Simulation summary

Formula & Space group & Functional & Average volume per atom [Å^3/atom] \\
\hline
AgCuAl & Ama2, orthorhombic & DFT-HSE06 & 14.7 \\